Calculated properties

compound; symmetry; system; functional; calculated band gap Eg [eV]
InB₃N₂P₂; Pmm2; +3% biaxial strain in the (010) plane, other dimensions held; HSEsol; 0.67
CuSnSb₂; I-42d; at 4.5 GPa; N12-SX; 0.00